Computed values

[HSE] Sn5AlNa [P21]: theoretical least direct gap = 0.97 eV
[HSE06+D3] ZnGa2SnP4 [I-42m]: theoretical least direct gap = 2.12 eV, theoretical band gap with spin-orbit coupling = 2.00 eV, density = 4.47 g/cm³, energy above competing phases = 7 meV/atom
[HSE] PtSnO4 [P2/c]: theoretical least direct gap = 2.45 eV
[HSE] Mo3Ga4Mn2BeMgO16 [P63mc]: theoretical least direct gap = 2.73 eV, theoretical band gap with spin-orbit coupling = 2.61 eV, density = 5.60 g/cm³, energy above competing phases = 29 meV/atom
[HSE06+D3] HgI2 [Cmce]: theoretical least direct gap = 2.38 eV, density = 6.51 g/cm³ [measured: HgI2 (tetragonal (red), P42/nmc): band gap = 2.1 eV (single crystal); HgI2 (α (red, tetragonal), P42/nmc): density = 6.3 g/cm³]
[HSE06+D3] YRhSe2S [Pnma]: theoretical least direct gap = 1.35 eV, theoretical band gap with spin-orbit coupling = 1.05 eV, density = 6.76 g/cm³, energy above competing phases = 23 meV/atom
[HSE] BaRuO4 [P21/c]: theoretical least direct gap = 2.50 eV
[HSE] NiPtO3 [R-3]: theoretical least direct gap = 3.60 eV
[HSE] Al2GeTe [I-42d]: theoretical least direct gap = 1.62 eV
[HSE] KCsSb2S4 [C2]: theoretical least direct gap = 2.51 eV
[r2SCAN+U] Cu2AgNaO4 [C2/m]: theoretical least direct gap = 0.43 eV
[HSE06+D3] S10As8O12 [Cm]: theoretical least direct gap = 1.47 eV, density = 3.03 g/cm³, energy above competing phases = 86 meV/atom
[HSE] W2VNaS6 [P63/mcm]: theoretical least direct gap = 1.68 eV, theoretical band gap with spin-orbit coupling = 1.55 eV
[HSE] GeI2Br2 [F-43m]: theoretical least direct gap = 1.88 eV, theoretical band gap with spin-orbit coupling = 1.72 eV
[HSE] VAlBa4O8 [Pc]: theoretical least direct gap = 4.09 eV, theoretical band gap with spin-orbit coupling = 4.08 eV
[HSE] B17O21N3 [C2]: theoretical least direct gap = 6.68 eV, density = 1.27 g/cm³, energy above competing phases = 23 meV/atom
[HSE] TiGeO4 [P21/c]: theoretical least direct gap = 3.22 eV, theoretical band gap with spin-orbit coupling = 3.22 eV
[r²SCAN] Be2CuBS4 [I-4]: theoretical least direct gap = 2.32 eV
[HSE] SnSrN2 [R-3m]: theoretical least direct gap = 2.22 eV, theoretical band gap with spin-orbit coupling = 2.22 eV
[optB86b-vdW] LaN [R3m]: theoretical least direct gap = 0.70 eV
[HSE] NbTaNa2O4 [Pmma]: theoretical least direct gap = 2.50 eV
[r2SCAN+U] W3Ta2OsGa2Mg2Sr4Ba6O30 [Immm]: theoretical least direct gap = 1.36 eV
[r²SCAN] BaSeO3 [Cc]: theoretical least direct gap = 3.57 eV
[HSE] fluorite-type SrBr2: theoretical least direct gap = 5.64 eV
[HSE] Th3P4-type Ti3N4: theoretical least direct gap = 1.04 eV, density = 5.27 g/cm³, energy above competing phases = 246 meV/atom
[r²SCAN] GaMgBaKSe4 [I-4]: theoretical least direct gap = 2.78 eV
[HSE] Zn3Ca2Ba2As3F5 [P4/nmm]: theoretical least direct gap = 1.38 eV
[HSE] (NF3)(CF4) [R3m]: theoretical least direct gap = 9.54 eV
[HSE] Sn4PbZnNa2 [P1]: theoretical least direct gap = 0.73 eV
[HSE] HgMgCs2Br6 [Fm-3m]: theoretical least direct gap = 1.79 eV
[HSE] Be2GeO4 [Pc]: theoretical least direct gap = 6.08 eV
[HSE] BiZn(OH)Te2·5H2O [Cm]: theoretical least direct gap = 1.96 eV